First-principles data

2H-tungsten(IV) sulfide in P63/mmc, hexagonal, Vac_W, net spin 0 μB at charge 0 and 1 μB at charge -1; r2SCAN meta-GGA (remark: from an extrapolated curve; such barriers missed their lab check, and real ones can be far lower); classical hole trapping barrier from configuration-coordinate potential energy curves, defect charge -1 before capture: 0.01 eV
monoclinic hafnium(IV) oxide, (La_Hf–Li_i) defect complex, charge +1, spin 1/2, about C1 symmetry, nucleus: O with 3 Hf at 2.03 to 2.13 Å, 2.74 Å from the atom with the most spin; PBEsol on HSE06 geometries; ¹⁷O isotropic hyperfine coupling constant: -2.64 MHz; ¹⁷O anisotropic hfi parameter (A∥ − a)/2: -5.65 MHz; atomic spin population (Voronoi partitioning): 0.034 electrons
alpha-quartz SiO2 in P3221, As on Si's site next to Hf on Si's site, charge 0, spin 1/2, about C1 symmetry, nucleus: O with 2 Si at 1.62 to 1.63 Å, 4.23 Å from the atom with the most spin; HSE06 hybrid DFT (remark: this charge is never the stable one); oxygen-17 hyperfine interaction tensor eigenvalue closest to zero: -1.06 MHz; ¹⁷O HFC principal value Aii (second largest in magnitude): -1.09 MHz; principal component of A(¹⁷O) with the largest absolute value: -9.16 MHz; core-polarization contribution to the ¹⁷O isotropic hyperfine coupling constant: 2.08 MHz
a-InGaZnO4 (cooling rate 270 K/ps), In atom (bonded to 5 O; 2.68 Å from the defect) at two interstitial H from a split H2 (charge 0; as one H on metal and a hydroxyl; the metals nearest to either H are Zn at 1.7 Å, In at 2.1 Å, Zn at 2.5 Å, Zn at 2.5 Å and In at 2.7 Å); r2SCAN meta-GGA (remark: such values missed their lab check, which had only other elements; a learned potential made the glass; the sign means little, as η is near 1); ¹¹⁵In C_Q: -358 MHz; quadrupolar asymmetry: 0.96
single Co adatom on Mo(110) with Bi in a quarter of its top layer; DFT (PBEsol) (remark: not checked against measurements; the adatom is metastable, as it's lower once it enters or rearranges the surface; functionals disagree on its spin; the added element's arrangement is assumed); activation energy for adatom hopping along the easiest direction: 1.190 eV
a-Si3N4 with 4.3 NH2/nm² and 4.3 NH/nm², etch step (*N)SiF3 + HF(g) + HF(g) → *NH + HF(g) + SiF4(g) (HF breaking the last Si-N back bond, with a second HF as the proton's relay; once the site has reacted with 2 HF), at the Si that starts bonded to F at 1.57, F at 1.58, F at 1.59 and N at 1.68 Å, whose 1.68 Å bond breaks, 1.16 nm² cell; HSE06-D3(BJ)//r2SCAN+rVV10 (remark: r2SCAN+rVV10 missed its lab check on barriers; a barrierless path may exist; a higher saddle may lie on the way; a proton is already shared or passed in the adsorbed state; its edge-sharing tetrahedra may be unusually reactive; one patch of a glass that a learned potential made; one site of one small amorphous model; the reference surface relaxed to a lower form; the saddle covers only a later part of the step; the surface is metastable, as it has a lower form); activation barrier relative to the adsorbed reactants: 1.17 eV
InAlP2 in P-4m2, I on P's site; r2SCAN with HSE06 band edges; highest stable charge state: 2 e; lowest value of q among the stable charge states: 0.00 e
Ba-substituted polar orthorhombic HfO2 with Ba on 6.25% of cation sites and 3.12% of the O sites vacant to compensate it, (111) film at -2% biaxial strain, one quasi-random Hf30Ba2O62 cell, uniform polarization reversal with oxygen crossing the cation planes, through Pbcm; HSE06 on r2SCAN+rVV10 geometries; theoretical energy band gap (at the transition state): 5.15 eV
pristine (110) facet of Cu, ordered monolayer of the amine C10H6F17N (R-NH2 → RNH2*, R = 1H,1H,2H,2H-perfluorodecyl), 2.79 molecules per nm², 1 per cell; rev-vdW-DF2; N_gauche in the tails: 0 per cell; average number of bonds formed with the substrate: 1 per molecule; N(molecule)–Cu(surface) bond length: 2.08 Å
aqueous-phase scission of the Si-O linkage by OH⁻ in the Si(CH3)(OH)2-OSiH3 cluster representing an organosilicate low-κ dielectric, no further explicit waters, etchant at 1 mol/L, associative path; ωB97M-V/SMD//B3LYP-D4 (remark: this method missed its lab check; with so few waters the separated reactants lie too high, so the etchant seems too reactive); electronic energy ΔE of the prereaction complex referenced to the free reactants: -80.5 kJ/mol; ΔE‡_el (separated reactants → TS1, Si-O bond formation): -29.3 kJ/mol; ΔE_elec of the intermediate (adduct) vs. separated reactants: -67.1 kJ/mol; electronic energy ΔE of the second TS (rupture of the Si–O bond) measured from the separated reactants: -54.5 kJ/mol; product complex (PC) electronic energy relative to infinitely separated reactants: -81.6 kJ/mol
ZrSiO4 in I41/amd, P on Si's site next to a vacancy of Zr, charge 0, spin 1/2, about C1 symmetry, nucleus: Si with 4 O at 1.63 Å, 3.46 Å from the atom with the most spin; HSE06 hybrid DFT (remark: this charge is never the stable one); atomic spin population (Voronoi partitioning): 0.000 electrons
Cu substituting for Si at the (114)[1-10] symmetric tilt grain boundary in C11b WSi2, one solute atom per 0.82 nm²; r2SCAN meta-GGA (remark: not checked against measurements); solute segregation energy to the free surface of WSi2, substitutional bulk reference, most favourable site on either fracture surface (negative favours segregation): -0.17 eV